Simulation summary

When cubic YZrRhCu [F-43m] is calculated with r2SCAN, the ΔEf is -0.45 eV/atom. We ran r2SCAN on tetragonal Zr8Pd3Zn [P4/mmm] and found that its ΔEf is -0.43 eV/atom. We ran r2SCAN on tetragonal Mg4Pd2Zn [P4/mmm] and found that its ΔEf is -0.40 eV/atom. We ran r2SCAN on tetragonal MnIr4Al3 [I4/mmm] and found that its ΔEf is -0.91 eV/atom. When RbBiZnO3 [P21/m] is calculated with r2SCAN, the ΔEf is -1.45 eV/atom. We ran r2SCAN+rVV10 on cubic BaPt4Bi12 [Im-3] and found that its ΔEf is -0.30 eV/atom. We ran r2SCAN on U2Ru3Si5 [C2/c] and found that its ΔEf is -0.71 eV/atom. When trigonal Ca6N3HCl2 [P-3m1] is calculated with r2SCAN, the ΔEf is -1.53 eV/atom. We ran r2SCAN+rVV10 on orthorhombic Cs2CuMnS4 [Fddd] and found that its ΔEf is -0.98 eV/atom. We ran r2SCAN on monoclinic Ti8Si2Sb [C2/m] and found that its ΔEf is -0.47 eV/atom. When tetragonal WPd6Au [P4/mmm] is calculated with r2SCAN, the ΔEf is -0.11 eV/atom. When tetragonal Ti2NbAuN [P4/mmm] is calculated with r2SCAN, the ΔEf is -0.95 eV/atom.